Simulation summary

When AlCu2Ni [R-3m] (+2.25% uniaxial strain along [0001], other dimensions held) is calculated with DFT (PBEsol), the calculated VBM–CBM gap is 0.00 eV.
We ran SCAN on GaIn3O6 [R3] and found that its calculated VBM–CBM gap is 1.69 eV.